Simulation summary

Q: What does r2SCAN+rVV10 give for Bi2SO5 (space group C2)?
A: The net magnetic moment μ is 0.00 μB per atom.

Q: What does r2SCAN+rVV10 give for monoclinic GeSe6Si2 (space group C2/c, no. 15)?
A: The net magnetic moment μ is 0.00 μB per atom.

Task: estimate the r2SCAN+rVV10 result for rhombohedral Bi3GaTe6 (space group R-3m, no. 166).
Answer: net magnetic moment μ 0.00 μB per atom

Task: estimate the r2SCAN meta-GGA result for orthorhombic I6TaV (space group Fdd2, no. 43) (remark: the magnetic order is undecided).
Answer: net magnetic moment μ 0.25 μB per atom